First-principles data

1. Cs2HgNbCl6 (space group C2/m): r2SCAN+rVV10 ⟨q_Bader⟩(Cs) 0.89 e, ⟨q_Bader⟩(Hg) 0.02 e, ⟨q_Bader⟩(Nb) 2.20 e, ⟨q_Bader⟩(Cl) -0.67 e
2. lithium indate (space group I41/amd): r²SCAN ⟨q_Bader⟩(Li) 0.91 e, ⟨q_Bader⟩(In) 1.93 e, ⟨q_Bader⟩(O) -1.42 e